Q: What does r2SCAN+rVV10 give for TaSe3 [P21/m]?
A: The states at the Fermi level is 0.24 per eV per atom.

Task: estimate the r2SCAN+U result for MnScWO6 [P42nm].
Answer: mean Bader charge (Mn) 1.90 e, mean Bader charge (Sc) 2.14 e, mean Bader charge (W) 3.22 e and mean Bader charge (O) -1.21 e

Task: estimate the r2SCAN result for TiNi4Pt [P6/mmm].
Answer: largest spin moment within a sphere 0.50 μB

Task: estimate the r2SCAN result for RhIrPt2 [R3m].
Answer: energy of formation 0.00 eV/atom

Q: What does r2SCAN give for RhSb2 [Pnnm]?
A: The mean Bader charge (Rh) is -0.58 e and the mean Bader charge (Sb) is 0.29 e.

Task: estimate the r2SCAN result for Nb3Fe8Zn [R3m].
Answer: states at the Fermi level per eV per atom of its element (Nb 4d) 1.23, states at the Fermi level per eV per atom of its element (Fe 3d) 0.63 and states at the Fermi level per eV per atom of its element (Zn 3d) 0.015

Task: estimate the r2SCAN result for SrNi4In [F-43m].
Answer: volume 15.1 Å³/atom

Task: estimate the r2SCAN result for MgTiPt2Sb2 [I-42d].
Answer: hydrostatic bulk modulus 127 GPa

Q: What does r2SCAN give for CoAuSe2 [R-3m]?
A: The states at the Fermi level per eV per atom of its element (Co 3d) is 0.068, the states at the Fermi level per eV per atom of its element (Au 5d) is 0.010 and the states at the Fermi level per eV per atom of its element (Se 4p) is 0.044.

Task: estimate the r2SCAN+rVV10 result for In2Se2S [I41md].
Answer: mean electron mass 0.26 m_e

Task: estimate the r2SCAN+rVV10 result for CH4N5Cl [Cc].
Answer: elastic constant (C44) 7.5 GPa, elastic constant (C55) 10.3 GPa, elastic constant (C66) 4.3 GPa, elastic constant (C15) -7.7 GPa, elastic constant (C25) -4.1 GPa and elastic constant (C35) -9.5 GPa

Q: What does r2SCAN give for Ba2PdThO6 [Fm-3m]?
A: The calculated least direct gap is 2.17 eV and the calculated band gap with spin-orbit coupling is 2.13 eV.